We ran harmonic transition-state theory on rev-vdW-DF2 on the reaction W(C6H6)2* + O* → W(C6H6)* + cyclo[CH(O)CHCHCHCHCH]* on W(110) (remark: this method missed its lab check on barriers; an adsorbate's ring lies on the surface, and has nearly left its metal; only an estimate, as no saddle converged) and found that its log10 of the reverse rate constant in s⁻¹ at 300 °C, per site at unit coverages is -20.6. When the reaction AlH(hfac)* → Al(hfac)* + H* on Ir(111) (hfac: hexafluoroacetylacetonate) is calculated with harmonic transition-state theory on RPBE//rev-vdW-DF2 (remark: no saddle was found on the path), the log10 of the reverse rate constant in s⁻¹ at 300 °C, per site at unit coverages is 13.0.